Within r²SCAN-D4//ωB97X-D3(BJ), the gas-phase DEA pathway from Si₂H₅(NiPr₂) to the fragment anion Si₂H₅⁻ and its neutral counterpart NiPr₂ (parent molecule: (diisopropylamino)disilane) (remark: not checked against measurements) is found to have a thermochemical threshold at 0 K of 1.54 eV.

Within B2GP-PLYP-D3(BJ)//ωB97X-D3(BJ), C₂H₃⁻ formation by dissociative electron capture in gaseous SnH₂(vinyl) with loss of neutral SnH₂ (remark: not checked against measurements) is found to have a thermochemical threshold at 0 K of 1.48 eV.